First-principles data

At the r2SCAN+rVV10 level, P/1H-MoS2 (one P atom, pristine free-standing monolayer) (remark: the atom probably desorbs more easily than it passes) shows a zero-point correction to the barrier to pass through the sheet from where it lands of 0.03 eV.
At the r2SCAN+rVV10 level, one O atom on free-standing graphene with a single C vacancy whose 3 rim atoms are replaced by N (remark: bonds of the sheet break open) shows a zero-point correction to the barrier to pass through the sheet from where it lands of 0.02 eV.
According to r2SCAN+rVV10, one Cl atom on free-standing graphene with a divacancy whose 4 rim atoms are replaced by N and O in turn (remark: bonds of the sheet break open; the atom probably desorbs more easily than it passes) has a zero-point correction to the barrier to pass through the sheet from where it lands of 0.01 eV.